Calculated properties

compound & space group & measured & theory & result \\
\hline
rhombohedral ScGa$_{2}$AlS$_{6}$ & R3 & - & SevenNet-l3i5+D3(BJ) (machine-learned potential) & C44 24.34 GPa; VRH Poisson's ratio 0.363; aggregate compressional wave velocity V$_{P}$ 5.968 km/s; transverse sound velocity v$_{t}$ of the polycrystalline aggregate 2.769 km/s; Debye temperature from elastic wave velocities 351.7 K \\
V4Au5 & I4/mmm & - & PBEsol & average volume per atom 15.3 A^3/atom \\
InGaSb2 & F-43m & - & PBE & heat of formation -0.12 eV/atom \\
orthorhombic tin & Pmmn & Sn (I41/amd): density = 7.2984 g/cm³ (293 K) & PBE & density 7.087 g cm⁻³; mean nearest-neighbour distance 3.285 angstrom; unit-cell edge length a 4.008 angstrom; cell parameter along the b axis 4.074 angstrom; unit-cell edge length c 3.407 angstrom; shortest Sn nearest-neighbor distance 3.285 angstrom \\